Calculations on Zn10SeSTe8 [C222, No. 21] with PBEsol yield a volume of 26.4 Å3/atom.